Computed values

Compound, Space group, Method, Result, expt.
Bi8Zn3La4, "I-42m, #121", r2SCAN+rVV10, ρ 9.23 g/cm3; decomposition energy ΔEd (compound minus competing phases) 21 meV per atom; cohesive energy 3.53 eV atom⁻¹; electronic density of states at the Fermi level N(EF) 0.26 per eV per atom, -
Mg4Te3Se, Pmm2, r2SCAN+rVV10, ρ 3.70 g/cm3; decomposition energy ΔEd (compound minus competing phases) 18 meV per atom; cohesive energy 3.31 eV atom⁻¹, -
AlZnON, "Pmc21, #26", r2SCAN, ρ 4.61 g/cm3; decomposition energy ΔEd (compound minus competing phases) -10 meV per atom; cohesive energy 4.87 eV atom⁻¹, -
CuPt-ordered AlGaAs2, -, r2SCAN+rVV10, ρ 4.52 g/cm3; decomposition energy ΔEd (compound minus competing phases) 3 meV per atom; cohesive energy 3.75 eV atom⁻¹, -
BiNaO2, "C2/c, #15", r2SCAN, ρ 7.07 g/cm3; decomposition energy ΔEd (compound minus competing phases) -19 meV per atom; cohesive energy 3.74 eV atom⁻¹, -
SmCuS2, P3m1, HSE06, ρ 5.36 g/cm3; decomposition energy ΔEd (compound minus competing phases) 41 meV per atom, -
cadmium chromium selenide spinel, -, r2SCAN+U, ρ 5.56 g/cm3; decomposition energy ΔEd (compound minus competing phases) -29 meV per atom, "density = 5.675 g/cm³ (spinel, 298 K)"
PdCo8Ge8Te7, "P1, #1", r2SCAN, ρ 8.11 g/cm3; decomposition energy ΔEd (compound minus competing phases) 122 meV per atom; cohesive energy 3.74 eV atom⁻¹, -
chalcopyrite silver indium telluride, -, r2SCAN, ρ 5.82 g/cm3; decomposition energy ΔEd (compound minus competing phases) -43 meV per atom; cohesive energy 2.83 eV atom⁻¹, "density = 6.12 g/cm³ (chalcopyrite, X-ray), cohesive energy = 2.68 eV per atom (heat of atomization)"
Sc3GeC, Pm-3m, r2SCAN, ρ 4.18 g/cm3; decomposition energy ΔEd (compound minus competing phases) -53 meV per atom; cohesive energy 5.57 eV atom⁻¹; electronic density of states at the Fermi level N(EF) 0.47 per eV per atom, -
ThCeN2, "R-3m, #166", r2SCAN, ρ 9.73 g/cm3; decomposition energy ΔEd (compound minus competing phases) 0 meV per atom; cohesive energy 6.61 eV atom⁻¹; electronic density of states at the Fermi level N(EF) 0.54 per eV per atom, -
MgCa2Ge2, "C2/m, #12", r2SCAN, ρ 3.46 g/cm3; decomposition energy ΔEd (compound minus competing phases) 62 meV per atom; cohesive energy 3.36 eV atom⁻¹; electronic density of states at the Fermi level N(EF) 0.19 per eV per atom, -